Simulation summary

r2SCAN ΔSCF on HSE06 geometries run on pseudomorphic Al0.25Ga0.75N on GaN(0001), Al atom (bonded to 4 N at 1.87 to 1.91 Å; 2.3 Å from the defect's centre; 0.9 Å into the Al0.25Ga0.75N from the interface at the N face (000-1) of GaN) at interstitial H (charge +1; 2.3 Å into the Al0.25Ga0.75N from the interface at the N face (000-1) of GaN) in a stack (remark: atoms' shifts narrowly missed their lab check; one small model of the interface; the alloy is an ordered stand-in; the frozen core made Al's shifts 12% off in test molecules) finished: ΔBE(Al 2p) vs. the interior average of defect-free Al₀.₂₅Ga₀.₇₅N = 0.35 eV
PW6B95-D3(BJ)//ωB97X-D3(BJ) run on the gas-phase protolysis RuCl4 + HCOOH → Ru(HCOO)Cl3 + HCl (remark: the same calculation in ωB97M-V missed its lab check on activation energies; a ground state's spin is unsure) finished: enthalpic barrier at 298 K from infinitely separated reactants along the triplet reaction path = 23.8 kJ/mol
DFT-HSE06 run on bixbyite In2O3 (space group Ia-3), Ga on In's site next to Zn on In's site, charge 0, spin 1/2, on the In site with 6 O at a mean 2.18 Å and the In site with 6 O at a mean 2.19 Å, about C1 symmetry (remark: a lower, rearranged state exists) finished: net spin magnetization summed over all Ga sites = -0.01 electrons, net spin magnetization summed over all In sites = -0.02 electrons, net spin magnetization summed over all O sites = 1.02 electrons, net spin magnetization summed over all Zn sites = 0.00 electrons
RPBE on rescaled r2SCAN geometries run on cubic HfN (space group Fm3̄m), suspended (100)-oriented film, 1.35 nm in thickness,, 6-monolayer film, J ∥ [011], 300 K (remark: not checked against measurements) finished: G_ball/W = 15.7 G₀/nm, ballistic electrical conductance divided by cross-section area = 0.889 ×10¹⁵ S/m², ratio of ballistic conductance per cross-sectional area to that of the bulk = 0.786, σ/σ_bulk (same constant τ) = 0.727
rev-vdW-DF2 run on reaction Mo(CH3C(CH2)(CH3)N)((CH3)3CN)(N(CH3)2)2* → Mo((CH3)3CN)(N(CH3)2)2* + CH3C(CH2)(CH3)N* on Mo/N-terminated β-Mo2N(001) (remark: this method missed its lab check) finished: transition-state energy relative to the adsorbed reactant = 1.18 eV
rev-vdW-DF2 run on reaction Hf(MeCp)(CH3)* → Hf(CH3)* + (MeCp)* on Si-terminated HfSi(210) (axes b < c < a) (remark: this method puts whole depositions too far uphill) finished: reaction energy with each species adsorbed separately = 1.41 eV
LAK ΔSCF on r2SCAN geometries run on amorphous In-Ga-Zn oxide (In:Ga:Zn = 10:1:1), O atom (neighbours In at 2.01 Å (which has 5 O), In at 2.08 Å (6 O); 3.85 Å from the defect) at an O vacancy (charge +2; the missing O was bonded to 2 In and 1 Ga; nearest metals Ga at 1.3 Å, In at 2.4 Å, In at 2.5 Å, Zn at 2.9 Å and In at 3.3 Å) (remark: not checked against measurements; a learned potential made the glass; includes a lasting rearrangement of the glass; without the cell's charged background, about 0.2 eV higher per unit of positive charge) finished: XPS chemical shift ΔE_b of the O 1s level relative to its mean in the defect-free film = -1.03 eV
DFT-r2SCAN run on amorphous In-Ga-O with In:Ga = 3:1, In atom (bonded to 5 O; 2.57 Å from the defect) at interstitial H (charge -1; as a hydroxyl; nearest metals In at 2.6 Å, In at 2.6 Å, In at 3.0 Å, In at 3.0 Å and Ga at 3.2 Å) (remark: such values missed their lab check, which had only other elements; a learned potential made the glass; it may ionize in a larger cell; metals trap two of the electrons, and in HSE06 such forms are almost never as stable as charge +1; includes a lasting rearrangement of the glass) finished: ¹¹⁵In quadrupole coupling C_Q (eQV_zz/h) = -210 MHz, electric-field-gradient (EFG) asymmetry η = 0.50
TASK on r2SCAN+rVV10 geometries run on a shorted capacitor of polar (Pca21) HfO2 (111) between Ru(0001) electrodes, 6 cation planes thick, hcp Ru strained to fit the film, abrupt single-domain model, polarization counted from cubic fluorite, with 1/2 H added for each outermost cation at its top interface, polarized toward the top interface (remark: the same calculation in HSE06 missed its lab check) finished: electron barrier height for polarization directed away from the interface = 2.61 eV, n-type Schottky barrier with polarisation pointing towards the interface = 2.74 eV, p-type SBH (polarization away from the interface) = 3.23 eV, depth of the valence-band maximum below the electrode Fermi level (P toward the interface) = 3.10 eV
DD-r2SCAN run on h-BN (space group P6₃/mmc), Al substitutional on B (AlB), total magnetic moment 1 μB for q = -1 and 0 μB for q = -2 (remark: one charge is never the lowest (negative U); such values missed their lab check) finished: vertical optical ionization energy, electron to the conduction band, initial charge state -2 = 2.01 eV, vertical emission energy for recombination of a valence band hole with the defect in charge state -2 = 4.73 eV
optB88-vdW on rev-vdW-DF2 geometries run on bare Rh(111), ordered monolayer of the sulfonic acid C8H18O3S (R-SO3H → RSO3* + ½ H2, R = octyl) (remark: not checked against measurements; a small difference, which magnifies errors) finished: differential reaction energy per molecule from 3.22 to 4.02 molecules/nm² (negative = favorable) = -2.5 eV, differential reaction energy per molecule from 4.02 to 4.60 molecules/nm² (negative = favorable) = -2.6 eV
RPBE run on S_Ni at the Si-terminated NiSi₂(111)/Si-terminated 3C-SiC(111) coincidence interface, Γ = 1/1.13 atoms/nm², 9:13 interface supercell, twisted by 13.9°, SiC lattice strained 2.9% and 2.9% (remark: the same calculation in r2SCAN missed its lab check; an idealized interface, with no sites tried inside the SiC; the conductor would break within itself first; includes a transfer of charge that parted faces wouldn't have) finished: Rice-Wang change in cleavage work per impurity atom (negative when embrittling), impurity left on the SiC side of the cleaved interface = -2.11 eV
binary-encounter-Bethe (BEB) theory on G0W0 levels//ωB97X-D3(BJ) run on gaseous PH2(SMe), name: (methanethiolato)phosphine (remark: not checked against measurements) finished: total EI cross section (70 eV) = 11.7 Å², total EI cross section (100 eV) = 11.0 Å², total EI cross section (200 eV) = 8.24 Å², total EI cross section (500 eV) = 4.61 Å², total EI cross section (1000 eV) = 2.74 Å²
r2SCAN + defect scattering theory run on monoclinic Mo₃Al₈ (space group C2/m), O-vacancy pair (Oᵢ–Vac(Al)), V_Al(4i) whose nearest Al neighbor lies at 2.65 Å, β = 101° (remark: not checked against measurements; only the initial slope, as a whole at.% may add far less; may not be converged with the cell's size) finished: isotropic average of the dilute-limit defect resistivity per at.% = 4970 μΩ cm per at.%, a-axis residual resistivity per atomic percent in the dilute limit = 3350 μΩ cm per at.%, b-axis residual resistivity per atomic percent in the dilute limit = 7560 μΩ cm per at.%, dilute-limit defect resistivity per at.% for current along c = 4310 μΩ cm per at.%
optB86b-vdW run on 6-layer WSe₂ (stacking AbA, CaC, AbA, BcB, CaC, AbA), site order: bottom to top, uppercase = anion (remark: not checked against measurements) finished: lattice constant (fixed at the monolayer value) = 3.297 Å, electrostatic potential jump from the vacuum below to the vacuum above = -152.1 mV, 2D electric polarization along the upward surface normal = -1.347 pC/m
DFT-r2SCAN run on cubic ZnS (space group F4̄3m), Na interstitial at the (111) intrinsic stacking fault, net charge +1 e finished: QTAIM charge of Na at the energetically most favorable site in the fault = 0.82 e, distance between sodium and its closest atom at the energetically most favorable site in the fault = 2.602 Å, Bader charge of Na far from the fault = 0.81 e, Na nearest-neighbour distance far from the fault plane = 2.586 Å
r2SCAN on HSE06 geometries run on ZrHfO₄ (space group Pc), Al-F pair (AlHf–FO), polar orthorhombic phase, Hf and Zr in alternate (001) planes, charge +1, spin 1/2, on the O site with 2 Hf and 1 Zr at a mean 2.11 Å, about C1 symmetry, nucleus: Al with 5 O at 1.84 to 1.96 Å, part of the defect, 1.96 Å from the atom with the most spin (remark: a lower, rearranged state exists; the isotropic part lacks core polarization) finished: a_iso(²⁷Al) = -24.2 MHz, ²⁷Al dipolar hyperfine coupling b (A_∥ = a_iso + 2b) = 0.76 MHz
DFT-r2SCAN run on cubic AlSc (space group Pm3̄m), vacancy-assisted Fe migration, substitutional on the Sc site, paired with V_Sc (remark: not checked against measurements; activation energies built on it missed their lab check) finished: activation energy for migration in three dimensions = 1.46 eV, highest saddle-point energy for solute jumps, relative to the most stable solute–vacancy pair = 1.46 eV
HSE06 on r2SCAN geometries run on amorphous In-Ga-Zn-O (In:Ga:Zn = 1:1:2), Ga atom (bonded to 4 O; 2.13 Å from the defect) at an O vacancy (charge 0; the missing O was bonded to 2 Ga and 1 Zn; nearest metals Zn at 1.5 Å, Ga at 1.8 Å, Ga at 2.1 Å, Zn at 3.1 Å and Zn at 3.3 Å) (remark: such values missed their lab check; a learned potential made the glass; includes a lasting rearrangement of the glass) finished: nuclear quadrupole coupling constant C_Q of ⁷¹Ga = 18.1 MHz
rev-vdW-DF2 run on bilayer of MoSiGeN4 (N-Ge-N-Mo-N-Si-N from the bottom) on WSi2N4 in AbBcBbA CaAbAaC stacking, sites labeled bottom to top, uppercase for anions and lowercase for cations, strained to the same lattice parameter (remark: not checked against measurements) finished: calculated bandgap energy = 0.8 eV
RPBE on r2SCAN+rVV10 geometries run on wurtzite-phase Al₀.₆₇Sc₀.₃₃N(0001) layer between two tungsten (110) contacts held at the same potential, 8 cation planes thick, ordered alloy with zigzag chains of the rarer cation, bcc W strained to fit the film, abrupt single-domain model, polarized from bottom to top, with one N moved from the film's outermost layer into the electrode at the bottom interface, one per 83 Å², neutral cell (remark: not checked against measurements) finished: energy to transfer that N atom into the electrode = 2.18 eV
rev-vdW-DF2 run on dissociation step *CH₃N(CH₃)CH₂CH₂N(CH₂)CH₂ → *CH₃N(CH₃)CH₂CH₂NCH₂ + *CH₂ on the (110) facet of CoSi₂ terminated by both Co and Si (remark: not checked against measurements) finished: reaction energy with each species adsorbed separately = -0.98 eV
r2SCAN+rVV10 run on a shorted capacitor of wurtzite Al0.67Sc0.33N (0001) between Mo(110) electrodes, 8 cation planes thick, ordered alloy with zigzag chains of the rarer cation, bcc Mo strained to fit the film, single domain, with Ti in place of the metal of the electrode's first plane at its top interface, polarized toward the top interface, at the interface that the polarization points toward (remark: not checked against measurements; an interface reacted) finished: 2D density of N(film)···Ti(electrode) close contacts = 12.1 per nm², length of the shortest contact between nitrogen in the film and titanium in the electrode = 1.96 Å, interatomic distance averaged over N(film)···Ti(electrode) contacts = 2.11 Å, 2D density of N(film)···Mo(electrode) close contacts = 1.2 per nm², length of the shortest contact between nitrogen in the film and molybdenum in the electrode = 2.26 Å, interatomic distance averaged over N(film)···Mo(electrode) contacts = 2.26 Å
DFT-r2SCAN run on RhAl (space group Pm-3m), Cu migration by the vacancy mechanism, on Rh's site, paired with a vacancy of Rh (remark: not checked against measurements) finished: vacancy–solute binding energy, positive for attraction = 0.07 eV